Calculated properties

Crystal & Case & Theory & Remark & O-H distance at the transition state (a bond that the reaction forms) [Å] & Scissile O–H bond length in the transition structure [Å] & O-Zr bond length at the saddle point, shorter of two broken bonds [Å] & O···Zr distance in the TS, longer of the two bonds that break [Å] \\
\hline
monoclinic ZrO₂ (001) surface without adsorbates & etch step *OH + *OH → *O + H2O(g) (H2O forming from OH and a neighbouring OH; once the site has reacted with 2 HF), simulation box with 1.07 nm² in-plane area & r²SCAN+rVV10 & the surface is metastable, as it has a lower form & 0.97 & 2.29 & 2.27 & 3.12 \\